DFT results

PBEsol predicts that Si: silicon with 1 P and 2 Sb added, and 4 Si removed, in charge state +2, structure c15797 has an energy relative to the starting structure of -0.33 eV.